First-principles data

With r2SCAN meta-GGA, we obtain for interstitial O segregated to the RuAl(110)/3C-SiC(111) interface with Si termination of the SiC (Γ = 1/1.64 atoms/nm², 13:20 interface supercell, twisted by 16.1°, SiC lattice strained 0.8% and -1.3%) (remark: this method missed its lab check; an idealized interface, with no sites tried inside the SiC) a Rice-Wang strengthening energy per solute atom (positive = strengthening, negative = embrittling), solute remaining on the RuAl surface of 0.36 eV and a change in Griffith work of interfacial separation due to the solute, per unit area, solute on the RuAl free surface after cleavage of 0.04 J/m2.

Calculations on the gas-phase dissociative ionization e⁻ + Ru(C6H6)(cod) → Ru(cod)⁺ + C6H6 + 2 e⁻ (cod: 1,5-cyclooctadiene) with B2GP-PLYP-D3(BJ)//ωB97X-D3(BJ) (remark: not checked against measurements) yield an Eth (thermochemical, 0 K) of 9.17 eV.